Crystal	System	Functional	Remark	Activation barrier (from the adsorbed state) [eV]	Transition-state energy (relative to the separated reactants) [eV]	Reverse barrier (from the adsorbed products) [eV]	Overall barrier (largest rise from any state to a later one, desorption included) [eV]
F-covered α-cristobalite SiO<sub>2</sub>(101), 4.9 F per nm²	ligand transfer F* + CF3COOH → CF3COO* + HF, which hands CF3COO to a top Si atom (originally bonded to 3 O and 1 F), 1.63 nm² cell	ωB97M-V//r2SCAN+rVV10 with a CCSD(T) cluster correction	r2SCAN+rVV10 missed its lab check on barriers	1.39	0.89	0.18	1.39